Simulation summary

Formula; System; Functional; Remark; Result
pristine (100) surface of TiN; "Mo(CO)6 adsorbed on a full inhibitor layer of butylamine (bound by BuNH2 → C4H10N* + ½ H2; 5.6 per nm²), slab cell with a surface area of 1.78 nm²"; transition-state theory on optB88-vdW//r2SCAN+rVV10; "not checked against measurements; its electronic state is in doubt; with estimated vibrations"; log10 of the first-order rate constant for molecular desorption in s⁻¹ at 150 °C 12.7
methylated amorphous SiO2 as a model for SiOCH, with 2.8 Si–CH3 nm⁻² and 1.4 OH nm⁻²; "TiI4 adsorbed on a full inhibitor layer of (dimethylamino)trimethylsilane (bound by SiMe3(NMe2) + H* → SiC3H9* + C2H7N; 0.7 per nm²), slab cell with a surface area of 1.45 nm²"; transition-state theory on HSE06-D3(BJ)//r2SCAN+rVV10; "not checked against measurements; one patch of a glass that a learned potential made; the slab may have a lower form; with estimated vibrations"; "log10 of the first-order rate constant for molecular desorption in s⁻¹ at 250 °C 9.5; log10 of the first-order rate constant for molecular desorption in s⁻¹ at 400 °C 11.3; log10 of the first-order rate constant for molecular desorption in s⁻¹ at 550 °C 12.4"